Calculated properties

[one-shot HSE06 on r²SCAN+rVV10 orbitals and geometries] a free-standing (011) film of 5 cation layers cut from polar orthorhombic (Pmn21) HfO2, indexed on a 3.4 × 5.1 × 3.8 Å cell, with 1 × (F⁻ added on the positive face and O replaced by F on the negative face) per 43 Å² cell (remark: not checked against measurements; includes the effect of the field from its faces' net charge; it may have no barrier to the lower form; only metastable): slab excess energy over the bulk crystal and isolated HF and H₂O at 0 K, divided by the combined area of both faces = 0.731 J/m², excess energy over the bulk monoclinic (P21/c) polymorph and free HF and H₂O molecules at 0 K = 334.3 meV per cation